DFT results

α-cristobalite SiO2(101) with 4.9 single silanols per nm², reaction O-Cu(hfac)* + HCOOH → O-Cu(O2CH)* + Hhfac (co-reactant's ligand exchange; following O-H* + Cu(hfac)2 → O-Cu(hfac)* + Hhfac; the grafted Cu is bonded to one O of the surface), 1.63 nm² cell; RPBE//r²SCAN+rVV10 (remark: r2SCAN+rVV10 missed its lab check on barriers; a higher saddle may lie on the way; the saddle may be that of another motion); E_act, greatest rise from an energy minimum to a first-order saddle point: 1.05 eV; ETS relative to separated reactants: 0.93 eV; reverse reaction barrier, largest minimum-to-saddle-point rise: -0.02 eV; maximum uphill energy along the full pathway through desorption, from any state to any later one: 1.07 eV